SevenNet-l3i5 (machine-learned potential) predicts that Pt$_4$VMnTi$_2$ in Cmmm has a shear modulus (Hill average) of 63.16 GPa, a Young's modulus (Hill average) of 169.8 GPa, a Poisson's ratio (Hill average) of 0.344, a longitudinal speed of sound in a polycrystal of 4.429 km/s, a transverse speed of sound in a polycrystal of 2.160 km/s and an elastic Debye temperature of 292.6 K.

PET-MAD-S 1.6 (machine-learned potential) predicts that ordered Zn$_{0.75}$Cd$_{0.25}$AsP in P1 has a shear modulus (Hill average) of 28.78 GPa, a Young's modulus (Hill average) of 71.93 GPa, a highest zone-centre vibration of the computed cell of 368.5 cm⁻¹, an energy of mixing from CdAsP and ZnAsP in the I212121 structure of 7.733 meV/atom, a Poisson's ratio (Hill average) of 0.250 and a longitudinal speed of sound in a polycrystal of 4.234 km/s.